First-principles data

compound	space group	method	result
Cu2MgTiSe4	I-42m	r2SCAN	m_n* parallel to the (001) plane 1.4 m_0; electron effective mass along the c axis 0.63 m_0
α-WB	I41/amd	r2SCAN	mean ε2 over 800–2500 nm (interband only, no Drude term) 49
Ti-Rh-Cu compound Ti4RhCu	P4/mmm	r2SCAN	Ti 3d partial density of states at the Fermi level per eV per Ti atom 0.46; Rh 4d partial density of states at the Fermi level per eV per Rh atom 0.21; Cu 3d partial density of states at the Fermi level per eV per Cu atom 0.094
ScTi2Se4 (scandium titanium selenide)	C2/m	r2SCAN	worst-axis ρ_0λ 441 ×10⁻¹⁶ Ω m²